* Ga5AlN3As3 (P3m1), -1.2% biaxial strain in the (0001) plane: HSE06 density of states within about 0.4 eV of the Fermi level 0.073 states/eV per atom
* AlPt₁₂Fe₃ (P4/mmm), under biaxial strain of +2.25% in the (001) plane, other dimensions fixed: HISS density of states within about 0.4 eV of the Fermi level 0.301 states/eV per atom, spin polarisation near the Fermi level -20.07 %, largest spin moment on one atom 4.043 μB